LiNi2P2 (I4/mmm), +3% (001) biaxial strain / PBEsol+DMFT / highest long-lived on-site d-electron moment in the paramagnetic (PM) phase 0.063 Bohr magnetons / largest instantaneous d-shell magnetic moment 0.994 Bohr magnetons / quasiparticle mass enhancement 1.224
DyMn2GeSi (I4mm), on the lattice of LaMn2GeSi / PBEsol+DMFT / highest long-lived on-site d-electron moment in the paramagnetic (PM) phase 2.295 Bohr magnetons / largest instantaneous d-shell magnetic moment 2.839 Bohr magnetons
Mo2Ge (I4/mmm) / PBEsol+DMFT / highest long-lived on-site d-electron moment in the paramagnetic (PM) phase 0.123 Bohr magnetons / largest instantaneous d-shell magnetic moment 1.756 Bohr magnetons / quasiparticle mass enhancement 1.111
MgRuPdIn (F-43m), -2.4% (111) biaxial strain / PBEsol+DMFT / highest long-lived on-site d-electron moment in the paramagnetic (PM) phase 0.143 Bohr magnetons / largest instantaneous d-shell magnetic moment 1.385 Bohr magnetons / quasiparticle mass enhancement 1.237
TiZnSb (P4/nmm) / PBEsol+DMFT / highest long-lived on-site d-electron moment in the paramagnetic (PM) phase 0.379 Bohr magnetons / largest instantaneous d-shell magnetic moment 1.704 Bohr magnetons / quasiparticle mass enhancement 1.298
ZrVSn (P4/nmm), at the lattice parameters of ZrTiSn / PBEsol+DMFT / highest long-lived on-site d-electron moment in the paramagnetic (PM) phase 0.542 Bohr magnetons / largest instantaneous d-shell magnetic moment 2.064 Bohr magnetons / quasiparticle mass enhancement 1.442
Ti3Si5 (P-62m), at the lattice parameters of Sc3Si5 / PBEsol+DMFT / highest long-lived on-site d-electron moment in the paramagnetic (PM) phase 0.200 Bohr magnetons / largest instantaneous d-shell magnetic moment 1.671 Bohr magnetons / quasiparticle mass enhancement 1.183
NbS (P-6m2) / PBEsol+DMFT / highest long-lived on-site d-electron moment in the paramagnetic (PM) phase 0.107 Bohr magnetons / largest instantaneous d-shell magnetic moment 1.713 Bohr magnetons / quasiparticle mass enhancement 1.112
BaTiN2 (P4/nmm), on the lattice of BaHfN2 / PBEsol+DMFT / highest long-lived on-site d-electron moment in the paramagnetic (PM) phase 0.015 Bohr magnetons / largest instantaneous d-shell magnetic moment 1.384 Bohr magnetons
Pt8Co2ZnHg (I4/mmm) / PBEsol+DMFT / highest long-lived on-site d-electron moment in the paramagnetic (PM) phase 1.684 Bohr magnetons / largest instantaneous d-shell magnetic moment 1.973 Bohr magnetons / quasiparticle mass enhancement 3.073
rutile VO2 (P42/mnm) / PBEsol+DMFT / highest long-lived on-site d-electron moment in the paramagnetic (PM) phase 0.607 Bohr magnetons / largest instantaneous d-shell magnetic moment 1.571 Bohr magnetons / quasiparticle mass enhancement 1.930
MnRuAuAl (F-43m) / PBEsol+DMFT / highest long-lived on-site d-electron moment in the paramagnetic (PM) phase 3.683 Bohr magnetons / largest instantaneous d-shell magnetic moment 3.814 Bohr magnetons
NaMoGa2F6 (Fm-3m) / PBEsol+DMFT / highest long-lived on-site d-electron moment in the paramagnetic (PM) phase 2.846 Bohr magnetons / largest instantaneous d-shell magnetic moment 2.947 Bohr magnetons
monoclinic AlNbO4, +1% (001) biaxial strain / PBEsol+DMFT / highest long-lived on-site d-electron moment in the paramagnetic (PM) phase 0.056 Bohr magnetons / largest instantaneous d-shell magnetic moment 1.371 Bohr magnetons
PdNi2Ga (P4/mmm) / PBEsol+DMFT / highest long-lived on-site d-electron moment in the paramagnetic (PM) phase 0.266 Bohr magnetons / largest instantaneous d-shell magnetic moment 1.020 Bohr magnetons / quasiparticle mass enhancement 1.982
Mg4Mn4SnSi2Ge (I4mm) / PBEsol+DMFT / highest long-lived on-site d-electron moment in the paramagnetic (PM) phase 2.920 Bohr magnetons / largest instantaneous d-shell magnetic moment 3.222 Bohr magnetons
1T-NiTe2 / PBEsol+DMFT / highest long-lived on-site d-electron moment in the paramagnetic (PM) phase 0.076 Bohr magnetons / largest instantaneous d-shell magnetic moment 1.004 Bohr magnetons / quasiparticle mass enhancement 1.134
Ir4PdPt3 (I4/mmm) / PBEsol+DMFT / highest long-lived on-site d-electron moment in the paramagnetic (PM) phase 0.064 Bohr magnetons / largest instantaneous d-shell magnetic moment 0.820 Bohr magnetons / quasiparticle mass enhancement 1.012
Mn3CdTe4 (P-43m) / PBEsol+DMFT (remark: not the ground state) / highest long-lived on-site d-electron moment in the paramagnetic (PM) phase 4.827 Bohr magnetons / largest instantaneous d-shell magnetic moment 4.845 Bohr magnetons
Fe2PtPd (P4/mmm), +1.6% (001) biaxial strain / PBEsol+DMFT / highest long-lived on-site d-electron moment in the paramagnetic (PM) phase 2.787 Bohr magnetons / largest instantaneous d-shell magnetic moment 2.942 Bohr magnetons
MnGaGe (P4/nmm), -1.2% (100) biaxial strain / PBEsol+DMFT / highest long-lived on-site d-electron moment in the paramagnetic (PM) phase 2.284 Bohr magnetons / largest instantaneous d-shell magnetic moment 2.820 Bohr magnetons
NbCoGa2 (P4/mmm), -3% uniaxial strain along [100], other dimensions held / PBEsol+DMFT / highest long-lived on-site d-electron moment in the paramagnetic (PM) phase 0.293 Bohr magnetons / largest instantaneous d-shell magnetic moment 1.706 Bohr magnetons / quasiparticle mass enhancement 1.488
Ti3Zr (P-6m2), at the lattice parameters of Sc3Zr / PBEsol+DMFT / highest long-lived on-site d-electron moment in the paramagnetic (PM) phase 0.258 Bohr magnetons / largest instantaneous d-shell magnetic moment 1.722 Bohr magnetons / quasiparticle mass enhancement 1.244
RuAl3 (Pmmn), at the lattice parameters of AgAl3 / PBEsol+DMFT / highest long-lived on-site d-electron moment in the paramagnetic (PM) phase 0.139 Bohr magnetons / largest instantaneous d-shell magnetic moment 1.470 Bohr magnetons / quasiparticle mass enhancement 1.111
Hf2Ti2BiSb (I4mm) / PBEsol+DMFT / highest long-lived on-site d-electron moment in the paramagnetic (PM) phase 0.298 Bohr magnetons / largest instantaneous d-shell magnetic moment 1.676 Bohr magnetons / quasiparticle mass enhancement 1.258
Fe2SnPb (Imm2) / PBEsol+DMFT / highest long-lived on-site d-electron moment in the paramagnetic (PM) phase 1.878 Bohr magnetons / largest instantaneous d-shell magnetic moment 2.357 Bohr magnetons
MgHfNi4 (F-43m) / PBEsol+DMFT / highest long-lived on-site d-electron moment in the paramagnetic (PM) phase 0.064 Bohr magnetons / largest instantaneous d-shell magnetic moment 1.004 Bohr magnetons / quasiparticle mass enhancement 1.355
Ni2AuCd (P4/mmm) / PBEsol+DMFT / highest long-lived on-site d-electron moment in the paramagnetic (PM) phase 0.225 Bohr magnetons / largest instantaneous d-shell magnetic moment 0.961 Bohr magnetons / quasiparticle mass enhancement 1.940
AlB2-type NbB2 (P6/mmm) / PBEsol+DMFT / highest long-lived on-site d-electron moment in the paramagnetic (PM) phase 0.073 Bohr magnetons / largest instantaneous d-shell magnetic moment 1.677 Bohr magnetons / quasiparticle mass enhancement 1.062
Nb3CN2 (Ima2) / PBEsol+DMFT / highest long-lived on-site d-electron moment in the paramagnetic (PM) phase 0.058 Bohr magnetons / largest instantaneous d-shell magnetic moment 1.630 Bohr magnetons / quasiparticle mass enhancement 1.064
VW (Cmmm) / PBEsol+DMFT / highest long-lived on-site d-electron moment in the paramagnetic (PM) phase 0.213 Bohr magnetons / largest instantaneous d-shell magnetic moment 1.842 Bohr magnetons / quasiparticle mass enhancement 1.204
TiZr3S5Se3 (P3m1) / PBEsol+DMFT / highest long-lived on-site d-electron moment in the paramagnetic (PM) phase 0.039 Bohr magnetons / largest instantaneous d-shell magnetic moment 1.427 Bohr magnetons